Mn2Al (I4/mmm), (110) surface, 9.7 Å film / PBEsol / mean density of states in a window of roughly ±0.2 eV centred on EF: 0.855 states/eV per atom